Formula; Symmetry; Case; Functional; Result
MgSn3O4; -; 2D sheet; HSE; CBM depth below vacuum 2.44 eV
rhombohedral CaRhSb2; R3m; -; BEEF-vdW; density of states within about 0.4 eV of the Fermi energy 0.416 states/eV per atom
monoclinic Pd8BiP3; Cm; -; r²SCAN; density of states within about 0.4 eV of the Fermi energy 0.343 states/eV per atom
monoclinic Hg2Zn3Se3Te2; Cm; -; Stillinger-Weber (force field); bulk modulus B_0 62 GPa